DFT results

According to r2SCAN+rVV10 with independent particles and HSE06's gap, where absorption reaches 1 per μm, TlCaI<sub>3</sub> in Cmcm, #63 (gap: HSE06, wavelength: 589, thickness: 500) (remark: by direct transitions alone, 0.29 eV above the indirect gap) has a photon energy at which the absorption coefficient reaches 1 μm⁻¹ of 4.38 eV.
At the DFT-r2SCAN level, lithium chromate(V) in Pmn2<sub>1</sub>, #31 shows a formation enthalpy of -2.2 eV atom⁻¹.
According to HSE06+D3, CaThN2 in R-3m has a calculated band-gap energy of 2.1 eV.
According to r2SCAN+U, MnInCl3 in Pm-3m has a site magnetic moment (max.) of 4.45 Bohr magnetons, a J<sub>s</sub> of 0.00 T and an energy change from FM to the most stable non-FM ordering of -43 meV per magnetic atom.
At the r2SCANh level, potassium sulfhydrate in P2<sub>1</sub>/m, #11 shows a total magnetic moment per atom of 0.0 μ_B/atom.
At the DFT-r2SCAN level, CuAs<sub>2</sub>Cl in C2/m, #12 shows a formation enthalpy of -0.3 eV atom⁻¹.
According to DFT-r2SCAN, KHgPb in P63/mmc has an average volume per atom of 32 Å³/atom.
At the DFT-r2SCAN level, CoAlO<sub>3</sub> in R3c, #161 shows a B<sub>0</sub> of 265 GPa.
According to r2SCAN+U, Ni<sub>3</sub>MnCl<sub>8</sub> in P2/m, #10 has an average volume per atom of 22 Å³/atom.
At the r2SCAN+rVV10 level, KNaPdF<sub>4</sub> in Pmmm, #47 shows a formation enthalpy of -2.3 eV atom⁻¹.
At the r2SCAN+U level, Sr<sub>4</sub>Fe<sub>3</sub>MoO<sub>12</sub> in P4/mmm, #123 shows a density of 5.55 g/cm^3 and a formation energy with respect to competing phases of 8 meV/atom.
According to diffusion Monte Carlo on cohesion (with LDA's fixed nodes, against r2SCAN+rVV10), barium monoselenide in P6<sub>3</sub>/mmc, #194 has a diffusion Monte Carlo correction to the cohesive energy of -0.20 eV atom⁻¹.